According to MACE-MPA-0 (machine-learned potential), the Ru-Ir-Ni-Cu compound RuIrNi₂Cu₈ [I4/mmm] has a volume of 12.2 Å³/atom.

According to rev-vdW-DF2, C₂H₈ClNOGe [P1̄] (under an applied pressure of 1.5 GPa) has a mean electron mass of 1.14 m_e.

According to hybrid DFT (HSE06), Mg1 O8 P2 Sn1 [C2/m] (-0.5% biaxial strain parallel to (010)) has a computed smallest direct gap of 5.014 eV.

According to hybrid DFT (HSE06), Cs₂InBr₅ (cesium indium bromide) [P4/mmm] (with the lattice vectors of Cs₂InCl₅) has a mean distance to the nearest neighbour of 2.910 Å and a mean distance from the Br site to its first shell of neighbours of 2.636 Å.